DFT results

* PbMn₆Tb₁₂ (space group No. 204): DFT (PBE) formation enthalpy 0.04 eV atom⁻¹
* W₂VNbS₄Se₄ (space group No. 187): DFT (PBE) (remark: doubtful: it includes the strain energy of another functional's geometry) formation enthalpy -0.75 eV atom⁻¹
* AuNi₃Si₆ (space group No. 166): DFT (PBE) formation enthalpy -0.33 eV atom⁻¹
* TaTi₅O₁₀ (space group No. 38): DFT (PBE) (remark: doubtful: it includes the strain energy of another functional's geometry) formation enthalpy -2.84 eV atom⁻¹
* Sc2InAlO6 (space group R3): DFT (PBEsol) (remark: doubtful: it includes the strain energy of another functional's geometry) formation enthalpy -2.95 eV atom⁻¹
* CdZnO2 (space group P-4m2): MACE-MPA-0 (machine-learned potential) formation enthalpy -1.33 eV atom⁻¹
* Sn₈ZnFe (space group No. 21): PET-OMat-S (machine-learned potential) formation enthalpy 0.03 eV atom⁻¹
* Pd₃CoHf₂Si₄ (space group No. 21): MACE-MPA-0 (machine-learned potential) formation enthalpy -0.72 eV atom⁻¹
* Al₂NP (space group No. 46): DFT (r2SCAN) formation enthalpy -0.83 eV atom⁻¹
* L12 TaRh3 (space group Pm-3m): DFT (r2SCAN) formation enthalpy -0.65 eV atom⁻¹
* Cd7HgSe8 (space group Cm): SevenNet-0 (machine-learned potential) formation enthalpy -0.58 eV atom⁻¹
* Pt₃Pd₃Si₂ (space group No. 47): DFT (PBE) (remark: doubtful: it includes the strain energy of another functional's geometry) formation enthalpy -0.36 eV atom⁻¹
* ordered In₀.₅Al₀.₅As₀.₅Sb₀.₅ (space group No. 25): DFT (PBEsol) formation enthalpy -0.18 eV atom⁻¹
* Sn₂Mg₅O₇ (space group No. 12): DFT (r2SCAN) formation enthalpy -2.33 eV atom⁻¹
* MoFePSb (space group No. 6): vdW-DF-C09 (remark: doubtful) formation enthalpy -0.13 eV atom⁻¹
* InGa3Te2Se2 (space group P3m1): vdW-DF-cx formation enthalpy -0.42 eV atom⁻¹
* Ni₂Co₄Fe₃Si₃ (space group No. 164): DFT (PBE) formation enthalpy -0.32 eV atom⁻¹
* Rb2BrCl (space group P4/mmm): r²SCAN+rVV10 (remark: doubtful: it includes the strain energy of another functional's geometry) formation enthalpy -2.19 eV atom⁻¹
* Pb₂ZrBa₃O₉ (space group No. 164): DFT (PBEsol) formation enthalpy -2.31 eV atom⁻¹
* In₅CuSe₈ (space group No. 216): PET-OMAD-S (machine-learned potential) formation enthalpy -0.46 eV atom⁻¹
* In₂NP (space group No. 160): DFT (PBEsol) formation enthalpy 0.06 eV atom⁻¹
* SnZr2MoS8 (space group P3m1): rev-vdW-DF2 formation enthalpy -1.11 eV atom⁻¹
* SnSi₆C₇ (space group No. 160): MACE-MPA-0 (machine-learned potential) formation enthalpy -0.07 eV atom⁻¹
* MgGeO₃ (space group No. 155): SevenNet-0+D3(BJ) (machine-learned potential) formation enthalpy -2.21 eV atom⁻¹; vs measured: MgGeO3 (phase not stated): formation enthalpy = -1208.3 kJ/mol (298 K)